Simulation summary

compound  symmetry  case  functional  remark  energy of formation [eV]
Sc8Ge3BiTe4  R-3m  neutral Ge-on-Te antisite (site 2 of 2), 32-atom cell, from the pure elements  DFT (LDA)  doubtful: it includes the strain energy of another functional's geometry  2.15